We ran r2SCAN+rVV10 on a slab model of the tetragonal ZrO$_2$ (001) surface (P42/nmc, free-standing, 6 cation layers) (Miller indices referred to a 3.6 × 3.6 × 5.2 Å cell, 1 NH$_3$ adsorbed per 26 Å² surface cell on each side) (remark: not checked against measurements; the film left that phase as it relaxed, and what it became depends on the search) and found that its average cation Bader charge in cation layer 1 from the surface (averaged over both surfaces) is 2.61 e, its average cation Bader charge in cation layer 2 from the surface (averaged over both surfaces) is 2.67 e and its average cation Bader charge in cation layer 3 from the surface (averaged over both surfaces) is 2.67 e.